{"compound": "ZrPt2Sn", "space_group": "No. 131", "method": "PBEsol", "bulk modulus [GPa]": 136}
{"compound": "CaZnAsI", "space_group": "No. 166", "method": "MACE-MPA-0+D3(BJ) (machine-learned potential)", "elastic constant C44 [GPa]": 10.43, "Poisson's ratio (Hill average)": 0.243}
{"compound": "Zr2Ta4Mo2Si3Ge", "space_group": "No. 5", "method": "r2SCAN", "lattice constant a [Å]": 8.827, "lattice constant b [Å]": 8.766, "lattice constant c [Å]": 5.137, "density [g/cm³]": 10.49, "mean distance to the nearest neighbour [Å]": 2.610, "β of the conventional cell [°]": 90.01}
{"compound": "AuCuO2", "space_group": "No. 166", "method": "SCAN", "density of states within about 0.2 eV of the Fermi level [states/eV per atom]": 0.454, "mean Fermi velocity [10⁵ m/s]": 3.495}
{"compound": "FePt4Ni4", "space_group": "No. 139", "method": "r2SCAN", "remark": "doubtful: it includes the strain energy of another functional's geometry", "energy of formation [eV/atom]": -0.19}
{"compound": "Cu2CoSnS4 (CCoTS)", "space_group": "No. 42", "system": "-2% uniaxial strain along [010]", "method": "PBEsol", "longest distance from S to its first shell of neighbours [Å]": 2.472, "mean transverse strain [%]": 0.680}
{"compound": "Nb6AlGaC2", "space_group": "Amm2", "system": "+2% biaxial strain in the (010) plane", "method": "PET-OMat-S (machine-learned potential)", "energy relative to the unstrained cell [meV/atom]": 8.454, "mean in-plane stress, positive in tension [GPa]": 4.437}
{"compound": "Pt2ZnPb2", "space_group": "No. 164", "method": "PBEsol", "remark": "without LO-TO splitting", "top optical phonon [cm-1]": 204}
{"compound": "Cr2TiTa2C5", "space_group": "R3m", "method": "PBEsol", "net moment [μB/atom]": 0.28}
{"compound": "Np (neptunium)", "space_group": "No. 129", "system": "+1.2% biaxial strain in the (001) plane", "method": "r²SCAN+SOC", "density of states within about 0.2 eV of the Fermi level [states/eV per atom]": 2.395, "mean Fermi velocity [10⁵ m/s]": 1.705, "mean in-plane stress, positive in tension [GPa]": 5.248}
{"compound": "YTi2Ir2", "space_group": "No. 139", "method": "HSE12", "computed band gap [eV]": 0.00}
{"compound": "CsPrS2", "space_group": "R-3m", "method": "HISS", "computed band gap [eV]": 0.00}
{"compound": "SnHfMoS6", "space_group": "No. 156", "system": "at 2 GPa", "method": "r²SCAN+rVV10", "change in volume [%]": -4.781}
{"compound": "CoMoIrRh", "space_group": "No. 47", "method": "PET-OMat-S (machine-learned potential)", "energy of formation [eV/atom]": -0.15}
{"compound": "IrCo3", "space_group": "No. 221", "system": "on the lattice of IrPd3", "method": "rMS-RPBEl", "mean Fermi velocity [10⁵ m/s]": 3.278, "spin polarisation near the Fermi level [%]": -49.49, "largest spin moment on one atom [μB]": 2.141}
{"compound": "NaAg2AlCl6", "space_group": "No. 225", "method": "HSE06", "volume [Å³/atom]": 23.9}